Compound  Space group  Theory  Bulk modulus [GPa]
CaMg₂PAs  P3m1  PET-MAD-S 1.6 (machine-learned potential)  54
LuPd₄In  F-43m  PBEsol  149
Hf2TaVC4  I4/mmm  PET-OMat-S (machine-learned potential)  252
MoTa₂VC₂  Pm  PET-OMAD-S (machine-learned potential)  240
CsRbAlGaS₄  C2  PBEsol  16
LiYC  F-43m  PBEsol  95
Ti₂Sn  P6₃/mmc  r²SCAN  123
LaYGa₂Zn₂  P-3m1  PET-OMat-S (machine-learned potential)  67